Computed values

GGA-PBEsol run on Cu2MnSiTe4 [I-42m, no. 121], at 4 GPa finished: density of states N(E) averaged over approximately EF ± 0.2 eV = 0.193 states/eV per atom, spin polarisation of the electronic states near the Fermi level = -0.77 %, highest spin moment of any atom = 3.905 μ_B
r²SCAN run on Cr2Si [P-3m1] (remark: doubtful) finished: density of states N(E) averaged over approximately EF ± 0.2 eV = 0.583 states/eV per atom, spin polarisation of the electronic states near the Fermi level = -95.21 %, highest spin moment of any atom = 2.626 μ_B
WC run on L11 PtCu, +2% uniaxial strain parallel to [0001] finished: density of states N(E) averaged over approximately EF ± 0.2 eV = 0.431 states/eV per atom, average Fermi velocity = 7.424 10⁵ m/s
r²SCAN run on GaSbSe3, freestanding sheet finished: density of states N(E) averaged over approximately EF ± 0.2 eV = 0.287 states/eV per atom
GGA-PBE run on tantalum niobium vanadium nitride (TaNb2VN4) [R3m, no. 160], at 4.5 GPa finished: density of states N(E) averaged over approximately EF ± 0.2 eV = 0.596 states/eV per atom
PW91 run on lanthanum gold gallium antimonide (La2Au4GaSb) [R-3m, no. 166], (10-10) biaxial strain, ε = -2.4% (remark: doubtful) finished: density of states N(E) averaged over approximately EF ± 0.2 eV = 0.419 states/eV per atom
AM05 run on MoFeGa [I4mm] (remark: doubtful) finished: density of states N(E) averaged over approximately EF ± 0.2 eV = 0.725 states/eV per atom, average Fermi velocity = 3.023 10⁵ m/s
GGA-PBEsol run on hafnium titanium iridium silicide (HfTi2IrSi4) [Pm, no. 6], (001) biaxial strain, ε = +2.4% finished: density of states N(E) averaged over approximately EF ± 0.2 eV = 0.505 states/eV per atom
PW91 run on GeHf2C2Sn [P3m1] finished: density of states N(E) averaged over approximately EF ± 0.2 eV = 0.329 states/eV per atom
GGA-PBEsol run on Cu2NiSn intermetallic [Pm, no. 6], -1% uniaxial strain parallel to [100] finished: density of states N(E) averaged over approximately EF ± 0.2 eV = 0.444 states/eV per atom, E(ε) − E(0) = 0.528 meV per atom, uniaxial normal stress (compression negative) = -1.120 GPa
GGA-PBE run on PdNi3Ge4 [Pm], -2% uniaxial strain along [100] finished: density of states N(E) averaged over approximately EF ± 0.2 eV = 0.327 states/eV per atom
PBE+D2 run on L12 NbZn3 finished: density of states N(E) averaged over approximately EF ± 0.2 eV = 0.341 states/eV per atom, average Fermi velocity = 5.543 10⁵ m/s